First-principles data

BaSr2Si3O9 (R3m)
functional: PBEsol+D3
remark: doubtful: it includes the strain energy of another functional's geometry
excess enthalpy over a mechanical mixture of R-3m BaSiO3 and R-3m SrSiO3: 12.42 meV per atom